First-principles data

When cubic RhPdCuGa (F-43m) is calculated with r2SCAN, the reflectance (450 nm) is 52 %, the reflectance (550 nm) is 55 %, the reflectance (633 nm) is 53 % and the reflectance (650 nm) is 53 %. When orthorhombic LaNi2Al3 (Cmcm) is calculated with r2SCAN, the reflectance (450 nm) is 50 %, the reflectance (550 nm) is 54 %, the reflectance (633 nm) is 48 % and the reflectance (650 nm) is 48 %. When tetragonal CeFeSiN (P4/nmm) is calculated with r2SCAN, the reflectance (450 nm) is 39 %, the reflectance (550 nm) is 41 %, the reflectance (633 nm) is 46 % and the reflectance (650 nm) is 46 %. We ran r2SCAN on trigonal Sc2WRu3 (P-3m1) and found that its reflectance (450 nm) is 57 %, its reflectance (550 nm) is 57 %, its reflectance (633 nm) is 57 % and its reflectance (650 nm) is 57 %. We ran r2SCAN on rhombohedral Sr4MgZn2 (R-3m) and found that its reflectance (450 nm) is 50 %, its reflectance (550 nm) is 49 %, its reflectance (633 nm) is 51 % and its reflectance (650 nm) is 53 %. When cubic La2AgZn6 (Fm-3m) is calculated with r2SCAN, the reflectance (450 nm) is 56 %, the reflectance (550 nm) is 67 %, the reflectance (633 nm) is 70 % and the reflectance (650 nm) is 70 %. We ran r2SCAN on tetragonal Mg2RhAl4Ge2 (I4/mmm) and found that its reflectance (450 nm) is 63 %, its reflectance (550 nm) is 54 %, its reflectance (633 nm) is 51 % and its reflectance (650 nm) is 51 %. We ran r2SCAN on Sc6Zn2Al (Immm) and found that its reflectance (450 nm) is 50 %, its reflectance (550 nm) is 56 %, its reflectance (633 nm) is 56 % and its reflectance (650 nm) is 58 %. We ran r2SCAN on Zr2TaCu6 (P6/mmm) and found that its reflectance (450 nm) is 60 %, its reflectance (550 nm) is 63 %, its reflectance (633 nm) is 62 % and its reflectance (650 nm) is 61 %. When La2Pt4CuAs3 (P-4m2) is calculated with r2SCAN, the reflectance (450 nm) is 46 %, the reflectance (550 nm) is 45 %, the reflectance (633 nm) is 47 % and the reflectance (650 nm) is 47 %. When Zn2Ga7Al2 (C2/m) is calculated with r2SCAN, the reflectance (450 nm) is 87 %, the reflectance (550 nm) is 86 %, the reflectance (633 nm) is 86 % and the reflectance (650 nm) is 86 %. When tetragonal TiFeGa2 (P4/mmm) is calculated with r2SCAN, the reflectance (450 nm) is 43 %, the reflectance (550 nm) is 45 %, the reflectance (633 nm) is 52 % and the reflectance (650 nm) is 53 %. When Y2RhGe3 (Pmm2) is calculated with r2SCAN, the reflectance (450 nm) is 47 %, the reflectance (550 nm) is 53 %, the reflectance (633 nm) is 53 % and the reflectance (650 nm) is 53 %. When YSc5Ni6 (Cmmm) is calculated with r2SCAN, the reflectance (450 nm) is 38 %, the reflectance (550 nm) is 35 %, the reflectance (633 nm) is 40 % and the reflectance (650 nm) is 43 %. When tetragonal Li4Au2InAl (P-4m2) is calculated with r2SCAN, the reflectance (450 nm) is 67 %, the reflectance (550 nm) is 87 %, the reflectance (633 nm) is 90 % and the reflectance (650 nm) is 90 %. We ran r2SCAN+U on monoclinic Ba2Nd2Co4O11 (P2/m) and found that its reflectance (450 nm) is 23 %, its reflectance (550 nm) is 23 %, its reflectance (633 nm) is 21 % and its reflectance (650 nm) is 21 %. We ran r2SCAN on tetragonal V2FePtN (P4/mmm) and found that its reflectance (450 nm) is 53 %, its reflectance (550 nm) is 56 %, its reflectance (633 nm) is 60 % and its reflectance (650 nm) is 60 %. When SrRhCuAs2 (I-4m2) is calculated with r2SCAN, the reflectance (450 nm) is 34 %, the reflectance (550 nm) is 41 %, the reflectance (633 nm) is 53 % and the reflectance (650 nm) is 55 %. We ran r2SCAN on SrZnGe3 (I4mm) and found that its reflectance (450 nm) is 56 %, its reflectance (550 nm) is 53 %, its reflectance (633 nm) is 52 % and its reflectance (650 nm) is 53 %. When hexagonal Sc3Rh2PtGa3 (P-62m) is calculated with r2SCAN, the reflectance (450 nm) is 50 %, the reflectance (550 nm) is 50 %, the reflectance (633 nm) is 44 % and the reflectance (650 nm) is 44 %. When IrZn8 (I4/mmm) is calculated with r2SCAN, the reflectance (450 nm) is 57 %, the reflectance (550 nm) is 65 %, the reflectance (633 nm) is 73 % and the reflectance (650 nm) is 73 %. When monoclinic InAl5 (C2/m) is calculated with r2SCAN, the reflectance (450 nm) is 92 %, the reflectance (550 nm) is 91 %, the reflectance (633 nm) is 91 % and the reflectance (650 nm) is 91 %. When Ba3SiO (Pm-3m) is calculated with r2SCAN+rVV10, the reflectance (450 nm) is 32 %, the reflectance (550 nm) is 39 %, the reflectance (633 nm) is 40 % and the reflectance (650 nm) is 39 %. We ran r2SCAN on Ti2NbMo3 (Imma) and found that its reflectance (450 nm) is 55 %, its reflectance (550 nm) is 53 %, its reflectance (633 nm) is 55 % and its reflectance (650 nm) is 55 %.